With DFT (PBEsol), we obtain for the band of the bend of OH bonded to Si (mixed with the Si-O stretch of OH bonded to Si; motion of the slab's own bonds; 3 modes per cell) at the reacting site after the step O-SiMe3* + HfCl4 → O-HfCl3* + SiMe3Cl (earlier: SiMe3(NMe2) binds at O-H and loses NMe2 as HNMe2) on α-cristobalite SiO2(101) with 4.9 single silanols per nm² (1.6 nm² cell) (remark: such values missed their lab check in r2SCAN+rVV10; the product may have lower forms; less sure, as it couples to atoms that were held) an intensity-weighted centroid of the harmonic frequencies of 858 cm^-1.